First-principles data

[r2SCAN meta-GGA] Ba₂CuO₆Os (No. 139) (remark: the magnetic order is undecided): largest atomic moment = 0.79 μB, magnetisation = 0.23 T, size of the spin polarisation at Fermi level = 70 %, lead of parallel spins over the best other order = 5 meV per magnetic atom
[r2SCAN meta-GGA] YCo2Ge2 (I4/mmm): largest atomic moment = 0.92 μB, magnetisation = 0.00 T, size of the spin polarisation at Fermi level = 0.00 %, lead of parallel spins over the best other order = -30 meV per magnetic atom
[r²SCAN+U] Ba₂F₆Mn (No. 164) (remark: the magnetic order is undecided): largest atomic moment = 4.24 μB, magnetisation = 0.00 T, lead of parallel spins over the best other order = 0.0 meV per magnetic atom
[HSE06 hybrid DFT] Mn₂O₈Ti₃ (No. 53): largest atomic moment = 4.02 μB, magnetisation = 0.00 T, lead of parallel spins over the best other order = -13 meV per magnetic atom
[r²SCAN+U] ZrVF6 (Fm-3m): largest atomic moment = 2.26 μB, magnetisation = 0.00 T, lead of parallel spins over the best other order = -4 meV per magnetic atom
[r2SCAN meta-GGA] Ti2NbPd (Fm-3m) (remark: the magnetic order is undecided): largest atomic moment = 0.11 μB, magnetisation = 0.03 T, size of the spin polarisation at Fermi level = 15 %, lead of parallel spins over the best other order = 1 meV per magnetic atom
[r2SCAN meta-GGA] NiAs-type MnSe (P63/mmc): largest atomic moment = 4.33 μB, magnetisation = 0.00 T, lead of parallel spins over the best other order = -178.7 meV per magnetic atom
[r2SCAN meta-GGA] Ba8Mn8O21 (Pm): largest atomic moment = 3.02 μB, magnetisation = 0.00 T, lead of parallel spins over the best other order = -120 meV per magnetic atom